DFT results

[HSE06 on r²SCAN geometries] clean Si0.5Ge0.5(100) p(2x2) slab with tilted dimers, recoil ejection of Ge from the surface, kick along the outward normal to the Ge atom, which has 3 Ge-Si bonds to the surface and lies 0.05 Å below the highest atom, 1.22 nm² cell at 0 K (remark: not checked against measurements): rigid dissociation energy for loss of neutral Ge (no atoms relaxed) = 5.92 eV
[RPBE on r²SCAN geometries] initially bare amorphous HfO2, then with 0.8 HCl per nm² added, recoil ejection of HfCl from the surface, kick along the outward normal to the group HfCl as a whole, which has 5 Hf-O bonds to the surface and whose Hf lies 2.21 Å below the highest atom, 1.19 nm² cell at 0 K (remark: not checked against measurements; a learned potential made the glass): energy cost of removing a neutral HfCl group with both fragment and surface held rigid = 17.30 eV
[DFT (r2SCAN)] Ge(100)-(2×1), with one OH and one H on each dimer, and every OH on the same side of the row, recoil ejection of H from the surface, kick along the outward normal to the H atom, which has 1 H-O bond to the surface and is outermost, 1.28 nm² cell at 0 K (remark: this method missed its lab check on differences between elements' cohesive energies): rigid dissociation energy for loss of neutral H (no atoms relaxed) = 4.77 eV
[r²SCAN+rVV10 on r²SCAN geometries] (110) surface of tungsten, initially bare, with 4.7 fluorine atoms added per square nanometer, recoil ejection of WF from the surface, kick along the outward normal to the group WF as a whole with ligands that it shared with its neighbours, which has 10 W-W, 1 W-F and 1 F-W bonds to the surface and whose W lies 1.52 Å below the highest atom, 0.85 nm² cell at 0 K (remark: the same calculation in r2SCAN missed its lab check on differences between elements' cohesive energies): energy cost of removing a neutral WF group with both fragment and surface held rigid = 10.33 eV
[PBEsol on r²SCAN geometries] a-Al2O3 with F (reconstructed), recoil ejection of AlF from the surface, kick along the outward normal to the group AlF as a whole with ligands that it shared with its neighbours, which has 3 Al-O and 1 F-Al bonds to the surface and whose Al lies 2.74 Å below the highest atom, 1.11 nm² cell at 0 K (remark: not checked against measurements; a learned potential made the glass): energy cost of removing a neutral AlF group with both fragment and surface held rigid = 12.79 eV